First-principles data

* AgCd2InSe4 in #121: DFT (PBEsol) shear modulus (Hill average) 14.87 GPa, Young's modulus (Hill average) 40.80 GPa, elastic constant C11 64.58 GPa, elastic constant C12 47.54 GPa, elastic constant C13 47.15 GPa, elastic constant C33 63.85 GPa
* Bi2STeBr2 in #156, in the Bi2STeCl2 lattice: DD-RSH-CAM theoretical smallest direct gap 1.774 eV
* Ti4VC4 in #87: r2SCAN meta-GGA volume 11.0 Å³ per atom
* CuZnIn in F-43m: PET-OMAD-S (machine-learned potential) volume 17.7 Å³ per atom
* Sr2CdO2ClBr in #107: MACE-MPA-0 (machine-learned potential) lowest optical phonon at the zone centre (negative if imaginary) 39.77 cm⁻¹
* Sr3GeO in #221, in the Ca3GeO lattice: HSE06 hybrid DFT theoretical band gap 0.00 eV
* SrAg2SiSTe3 in Cm, on the lattice of BaAg2SiSTe3: MACE-MPA-0 (machine-learned potential) (remark: without LO-TO splitting) highest zone-center phonon frequency 437 cm⁻¹
* Na2CdSnTe4 in #82: MACE-MPA-0 (machine-learned potential) shear modulus (Hill average) 5.14 GPa, Young's modulus (Hill average) 14.00 GPa, elastic constant C11 29.66 GPa, elastic constant C12 14.44 GPa, elastic constant C13 16.13 GPa, elastic constant C33 15.47 GPa
* Zr3Mo2 in R-3m, on the lattice of Ti3Mo2: DFT (PBEsol) resistivity at 300 K 26.3 μΩ cm
* MgPtGa3 in I4mm: r2SCAN meta-GGA volume 17.7 Å³ per atom
* NiPtAl2 in #225: HSE06 hybrid DFT elastic constant C44 99.81 GPa, Poisson's ratio (Hill average) 0.376
* BaIrCoB2 in #119: HSE06 hybrid DFT volume 16.5 Å³ per atom